DFT results

NiCuAl intermetallic in P3m1, point defect Cd_Cu, 25% Cd substitution by LDA -> electronic density of states near the Fermi level (within about 0.4 eV) 0.556 states/eV per atom
HfTa4C5 in Immm, neutral Ta vacancy (site 1 of 2), 30-atom cell by r²SCAN -> electronic density of states near the Fermi level (within about 0.4 eV) 0.237 states/eV per atom
iridium oxide (IrO2) in P42/mnm, point defect N_O, 1 of 16 replaced by LDA -> electronic density of states near the Fermi level (within about 0.4 eV) 0.457 states/eV per atom
MoSi4C5 in P3m1 by GFN1-xTB (tight binding) (remark: doubtful: the average over energy may be far from the value at the Fermi level itself, and can even change the other way) -> electronic density of states near the Fermi level (within about 0.4 eV) 0.200 states/eV per atom
ordered Zr0.25Ti0.75Si in Pm, vanadium substitutional on titanium (site 3 of 3), 16.7% V substitution by r²SCAN -> electronic density of states near the Fermi level (within about 0.4 eV) 0.413 states/eV per atom
niobium tungsten sulfide (NbWS4) in P-6m2, neutral point defect v_Nb, 24-atom supercell by GFN1-xTB (tight binding) -> electronic density of states near the Fermi level (within about 0.4 eV) 0.486 states/eV per atom
Ti3NiSi4 in Pm by LDA (remark: doubtful: the average over energy may be far from the value at the Fermi level itself, and can even change the other way) -> electronic density of states near the Fermi level (within about 0.4 eV) 0.528 states/eV per atom
vanadium molybdenum cobalt silicide (VMoCo2Si2) in P-4m2 by SCAN (remark: doubtful) -> electronic density of states near the Fermi level (within about 0.4 eV) 0.728 states/eV per atom
hcp Re in P63/mmc, neutral H interstitial, 48-atom cell by GGA-PBEsol -> electronic density of states near the Fermi level (within about 0.4 eV) 0.787 states/eV per atom
LiCaCu4 intermetallic in Cmmm, point defect Zr_Ca, +0.5% biaxial strain in the (100) plane ({11-20} of the parent hexagonal lattice), 16.7% Zr doping by GGA-PBE -> electronic density of states near the Fermi level (within about 0.4 eV) 0.458 states/eV per atom
NiCuAl2 intermetallic in P4/mmm by GGA-PBE -> electronic density of states near the Fermi level (within about 0.4 eV) 0.233 states/eV per atom
SnC in P3m1 by LDA -> electronic density of states near the Fermi level (within about 0.4 eV) 0.085 states/eV per atom
Cu3Sn intermetallic in P63/mmc, neutral point defect v_Sn, 24-atom supercell by GGA-PBE -> electronic density of states near the Fermi level (within about 0.4 eV) 0.281 states/eV per atom
rock-salt SnP, neutral point defect H_i, 32-atom supercell by GGA-PBE -> electronic density of states near the Fermi level (within about 0.4 eV) 0.341 states/eV per atom
ScV2N2Br in P-6m2, P substituting for Br, 1 in 4 by LDA -> electronic density of states near the Fermi level (within about 0.4 eV) 0.724 states/eV per atom, total magnetic moment per cell 0.000 μ_B, largest local magnetic moment (spin contribution) 0.000 μ_B
hafnium zirconium niobium nitride (HfZrNbN3) in I4mm by vdW-DF -> electronic density of states near the Fermi level (within about 0.4 eV) 0.334 states/eV per atom